First-principles data

We ran LC-ωPBE-D3(BJ)/SMD//B3LYP-D4 with no outer waters and a literature proton hydration energy on the deprotonation of [RuO(O2)(OH)2(H2O)] to [RuO(O2)(OH)3]⁻ and H⁺ in aqueous solution (ligand, in any protonation state: peroxide) (remark: the same calculation in ωB97M-V/SMD missed its lab check; the method's mean absolute error on like measurements is 4.1 log units; a ligand is largely a radical, so the oxidation state is only formal) and found that its −log₁₀ Ka (T = 25 °C) is 3.3.
When the gas-phase dissociative electron attachment e⁻ + Ta(SiMe3)Cl4 → TaCl4⁻ + SiMe3 is calculated with B2GP-PLYP-D3(BJ)//ωB97X-D3(BJ) (remark: not checked against measurements; a ground state's spin is unsure), the thermodynamic threshold (T = 0 K) is 0.55 eV.